First-principles data

RhCo$_2$NiAg$_2$ in #1 by hybrid DFT (HSE06) (remark: doubtful: it includes the strain energy of another functional's geometry) → enthalpy of formation 0.08 eV per atom